Simulation summary

Within r²SCAN+SOC, Co₃Pt (No. 139) is found to have a density of states within about 0.2 eV of the Fermi level of 0.916 states/eV per atom, a largest spin moment on one atom of 1.992 μB and a largest orbital moment on one atom, in size of 0.072 μB.
A neutral Na vacancy (9-fold site) in hexagonal Na3P (P63/mmc) (24-atom cell) was studied in r²SCAN, where its net spin moment of the cell equals 1 μB and its largest spin moment on one atom equals 0.136 μB.
A neutral niobium vacancy (site 2 of 2) in MoNb₂Se₈W (No. 156) (36-atom supercell, referenced to the pure elements) was studied in rMS-RPBEl (remark: doubtful: it includes the strain energy of another functional's geometry), where its formation energy equals 4.74 eV.
Within GGA-PBEsol, K2BaMo2O8 (R-3m) is found to have a calculated widest gap near the Fermi level of 4.414 eV and a calculated gap between filled and empty levels of 4.414 eV.
Within r²SCAN, PSc₂Se (No. 166) is found to have a lattice constant a of 3.789 Å, a lattice constant c of 18.92 Å, a density of 4.232 g/cm³, a mean distance to the nearest neighbour of 2.655 Å and a mean distance from P to its 6 nearest neighbours of 2.610 Å.
A (010) slab of Ba₂Br₂HgO₂ (No. 12) (10.6 Å thick layer) was studied in MACE-MPA-0+D3(BJ) (machine-learned potential), where its surface energy equals 0.60 J/m2.
Within HISS, the (110) surface of VNi2Zn (P4/mmm) (9.0 Å film) is found to have a density of states within about 0.2 eV of the Fermi level of 0.409 states/eV per atom.
Within HSE12s, an atomically thin sheet of BrINbSe₂ (No. 2) (number of layers: 4) is found to have an electron affinity of 3.93 eV.
Within GGA-PBEsol, Zn substituting for Al (12-fold site) in Ti6Ni7Al16 (Fm-3m) (1 in 16) is found to have a density of states within about 0.4 eV of the Fermi level of 0.431 states/eV per atom.
Within GGA-PBEsol, BCaPt₃ (No. 6) is found to have a density of states within about 0.4 eV of the Fermi level of 0.343 states/eV per atom.
A (001) slab of Ag₈Cr (No. 139) (6.1 Å thick layer) was studied in HSE, where its spin polarisation near the Fermi level equals 16.62 % and its largest spin moment on one atom equals 4.396 μB.
An antimony atom occupying a tellurium lattice site in OTeZr (No. 129) (1/8 substitution) was studied in rVV10, where its substitution energy equals 1.26 eV.
MgPdSrZn (No. 160) was studied in r²SCAN, where its lattice constant a equals 4.576 Å and its lattice constant c equals 16.21 Å.
Within GGA-PBEsol, NbMoGe4 (C2/m) (remark: without LO-TO splitting) is found to have a highest zone-center phonon of 253 cm-1.
BeHg₃Te₄ (No. 121) was studied in r²SCAN, where its calculated widest gap near the Fermi level equals 0.395 eV and its calculated gap between filled and empty levels equals 0.395 eV.
Within r²SCAN, a nitrogen atom occupying a carbon lattice site (next to 3 Cr and 3 Hf) in Al₂C₂CrHf₃ (No. 156) (1/8 substitution) is found to have a substitution energy of -1.46 eV.
Within DFT-LDA, the (10-10) surface of Sc3CoAl3Sn2 (P-62m) (18.0 Å film) is found to have a density of states within about 0.2 eV of the Fermi level of 0.432 states/eV per atom.
A neutral Pd vacancy (7-fold site) in Pd2Te3 (P-3m1) (30-atom cell) was studied in HSE, where its density of states within about 0.4 eV of the Fermi level equals 0.437 states/eV per atom.
Within r²SCAN+D3(BJ), a neutral aluminum antisite on the silicon site in Al₃Ca₄Si (No. 25) (supercell of 32 atoms) is found to have a density of states within about 0.4 eV of the Fermi level of 0.569 states/eV per atom.
CrF₅SZn (No. 1) was studied in r²SCAN+rVV10, where its largest spin moment on one atom equals 2.532 μB.
Within HSE, BiLuO₈SbY (No. 5) is found to have an elastic Debye temperature of 415.7 K.
Within r²SCAN, an aluminum atom occupying an indium lattice site in BrCuI₃In (No. 1) (1/5 substitution) is found to have a lattice constant a of 6.202 Å, a lattice constant b of 6.344 Å, a lattice constant c of 7.242 Å, a mean distance from the doped site to its 4 nearest neighbours of 2.506 Å and a change in volume per atom of -0.969 %.
The (100) surface of KLi2SbSe4 (I-42m) (7.0 Å film) was studied in r²SCAN, where its electron affinity equals 4.03 eV.
A (001) slab of S₂Sc₃Se₂ (No. 12) (12.8 Å thick layer) was studied in r²SCAN, where its work function equals 4.26 eV.
Within GGA-PBEsol, the (100) surface of W3CrB4 (Imm2) (7.7 Å film) is found to have a surface energy of 4.07 J/m2.
A (110) slab of CoGaRuV (No. 216) (6.2 Å thick layer) was studied in DFT-LDA (remark: doubtful), where its magnetic moment equals 0.00 μB/atom.
Within HISS, GeRu₂SiZr (No. 107) is found to have a volume of 15.7 Å³/atom.
A (001) slab of AsBaCu (No. 198) (13.2 Å thick layer) was studied in AM05 (remark: doubtful: it includes the strain energy of another functional's geometry), where its surface energy equals 0.74 J/m2.
An antimony atom occupying a silicon lattice site (site 3 of 5) in GeSi₅Sn₆ (No. 6) (1/10 substitution) was studied in r²SCAN+SOC, where its density of states within about 0.4 eV of the Fermi level equals 0.154 states/eV per atom.
Pb substituting for Sn (site 1 of 2) in MgZnSn2As4 (I-4) (1 in 10) was studied in HSE, where its substitution energy equals 0.67 eV.
Within GGA-PBEsol, a (100) slab of CuGaIrZn (No. 119) (3.8 Å thick layer) is found to have a surface energy of 1.52 J/m2.
Within HSE, Bi substituting for Sn in Pt9ZnSn2 (P4/mmm) (1 in 8) (remark: doubtful: it includes the strain energy of another functional's geometry) is found to have a substitution energy of 1.24 eV.